SevenNet-l3i5 (machine-learned potential) run on CuK4CsO2Se (P4/mmm), arsenic replacing oxygen, 1-in-8 replacement finished: substitutional energy = 3.99 eV
DFT (PBEsol) run on MgCu2Au (F222) finished: N(E) within ~0.4 eV of E_F = 0.301 states/eV per atom, Hill-averaged shear modulus G_H = 38.45 GPa, modulus of elasticity (Hill average) = 104.5 GPa, VRH Poisson's ratio = 0.359, longitudinal sound speed in the polycrystalline material = 4.138 km/s, transverse sound velocity v_t of the polycrystalline aggregate = 1.941 km/s
r²SCAN+SOC run on Pt4Cu3Al3 (P1), neutral Cu vacancy (next to 2 Al, 4 Cu and 5 Pt), 30-atom cell, from the pure elements (remark: doubtful: it includes the strain energy of another functional's geometry) finished: defect formation energy = 1.27 eV
DFT-LDA run on Cd3Mg3SSe5 (Cm), bismuth replacing magnesium (site 2 of 3), 1-in-9 replacement (remark: doubtful: it includes the strain energy of another functional's geometry) finished: substitutional energy = 3.63 eV